{"formula": "am-InGaZnO4", "case": "O atom (bonded to 2 In and 1 Ga; 2.96 Å from the defect) at interstitial H (charge -1; as a hydroxyl; nearest metals Ga at 2.4 Å, Ga at 2.5 Å, Ga at 2.7 Å, In at 2.8 Å and Ga at 2.9 Å)", "xc": "LAK on r²SCAN geometries", "remark": "such values missed their lab check; a learned potential made the glass; it may ionize in a larger cell; metals trap two of the electrons, and in HSE06 such forms are almost never as stable as charge +1", "¹⁷O NMR quadrupolar coupling parameter C_Q [MHz]": 4.93}